Computed values

monoclinic SnC₃Si₆ (space group Cm) by HSE06 (remark: doubtful: the cell and its end members may not have kept one structure) -> ΔH_mix relative to Sn₂Si₃ (Cm) and C₂Si₃ (Cm) -106.4 meV/atom